Calculated properties

Formula & Space group & Method & Bulk elastic modulus [GPa] \\
\hline
Zn2PbO3 & Immm & SevenNet-0 (machine-learned potential) & 124 \\